First-principles data

compound; symmetry; observed; theory; result
CaTa2O6; Pnma; CaTa2O6 (phase not stated): static permittivity 21.2 (ceramic, sintered at 1600 C); PBE0; static dielectric constant 40
Cu2ZnSiS4; Pmn21; band gap 2.97 eV (wurtz-stannite, 300 K, indirect); rev-vdW-DF2; calculated band gap 1.3 eV